Formula, Symmetry, Case, Functional, Remark, Directional harmonic mean hole mass ⟨1/mh*⟩⁻¹ [m0]
triclinic C14H16Cl2N2O6, #2, +1.2% biaxial strain in the (100) plane, HSE06+D3(BJ), doubtful, 4.276